First-principles data

Within r2SCAN, a W interstitial in MgZn7Se8 (F-43m) (chemically ordered alloy) is found to have a r_min(W–Se), charge state q = +3 of 2.70 Å, a r_min(W–Zn), charge state q = +2 of 2.61 Å, a r_min(W–Zn), charge state q = +1 of 2.58 Å and a r_min(W–Zn), charge state q = 0 of 2.57 Å.